Task: estimate the B2GP-PLYP-D3(BJ)//ωB97X-D3(BJ) result for gaseous Mo(PF3)4 (name: tetrakis(trifluorophosphine)molybdenum) (remark: not checked against measurements).
Answer: IP_vert 9.16 eV, IE_ad 8.45 eV, vertical electron affinity (VEA) 1.99 eV, AEA 2.36 eV and anion vertical detachment energy 2.88 eV